r²SCAN predicts that ScPt2Zn3 [P6/mmm] has a D(EF) with spin-orbit interaction of 0.52 per eV per atom and a cohesive energy including spin-orbit coupling of 3.83 eV per atom.

r2SCAN+rVV10 gives Y2SbTe [R-3m] a D(EF) with spin-orbit interaction of 0.39 per eV per atom.

r²SCAN predicts that Zr6IrC4 [Cmcm] has a D(EF) with spin-orbit interaction of 0.26 per eV per atom and a cohesive energy including spin-orbit coupling of 7.35 eV per atom.

r²SCAN gives Pd6Au3Te [P2_1/m] a D(EF) with spin-orbit interaction of 0.41 per eV per atom.

r²SCAN gives Sr2Mg3AgSn4 [P-4m2] a D(EF) with spin-orbit interaction of 0.28 per eV per atom.

r²SCAN gives LaFe6Sn6 [P6/mmm] a D(EF) with spin-orbit interaction of 0.51 per eV per atom.

r²SCAN gives η8-Cu5Sn4 a D(EF) with spin-orbit interaction of 0.32 per eV per atom.

r2SCAN+rVV10 predicts that NiIr3Sb12 [R-3] has a D(EF) with spin-orbit interaction of 0.30 per eV per atom.

r²SCAN gives HfZrAs2S2 [Imm2] a D(EF) with spin-orbit interaction of 0.17 per eV per atom.

r²SCAN predicts that BaNiIr2 [R-3m] has a D(EF) with spin-orbit interaction of 0.63 per eV per atom.

r²SCAN predicts that MgZn2Sb2 [P-3m1] has a D(EF) with spin-orbit interaction of 0.12 per eV per atom.

r²SCAN predicts that Ti2NiIr2AgAl2 [P-4m2] has a D(EF) with spin-orbit interaction of 0.53 per eV per atom.

r2SCAN+rVV10 predicts that RbMnUTe5 [Pmma] has a D(EF) with spin-orbit interaction of 0.41 per eV per atom.

r2SCAN+rVV10 gives AcAlI [P-3m1] a D(EF) with spin-orbit interaction of 0.31 per eV per atom.

r²SCAN predicts that Y3Pt5Cu2 [P4/mbm] has a D(EF) with spin-orbit interaction of 0.41 per eV per atom and a cohesive energy including spin-orbit coupling of 5.53 eV per atom.

r²SCAN predicts that Ba2MgAu4In3 [P-4m2] has a D(EF) with spin-orbit interaction of 0.66 per eV per atom.

r²SCAN predicts that Ti2Sn [I4/mmm] has a D(EF) with spin-orbit interaction of 0.73 per eV per atom.

r²SCAN gives Sr2MnPd3Sn4 [P-4m2] a D(EF) with spin-orbit interaction of 0.49 per eV per atom.

r²SCAN gives Hf3Zn [Pm-3m] a D(EF) with spin-orbit interaction of 0.59 per eV per atom and a cohesive energy including spin-orbit coupling of 4.94 eV per atom.

r²SCAN predicts that Y2MgIr [P4/mmm] has a D(EF) with spin-orbit interaction of 0.67 per eV per atom and a cohesive energy including spin-orbit coupling of 4.57 eV per atom.

r²SCAN predicts that Co2Pd5Pt4 [P2/m] has a D(EF) with spin-orbit interaction of 0.98 per eV per atom.

r2SCAN+rVV10 gives Sn4BiSb [Pmmm] a D(EF) with spin-orbit interaction of 0.52 per eV per atom.

r²SCAN predicts that La2PdPt4As3 [P-4m2] has a D(EF) with spin-orbit interaction of 0.51 per eV per atom.

r²SCAN predicts that Mn2Pt4Zn3 [C2/m] has a D(EF) with spin-orbit interaction of 0.29 per eV per atom and a cohesive energy including spin-orbit coupling of 4.07 eV per atom.